At the HSE level, the (101) surface of SrSc4Zn5 in P4/mmm (10.0 Å film) shows a mean density of states in a window of roughly ±0.2 eV centred on EF of 0.629 states/eV per atom.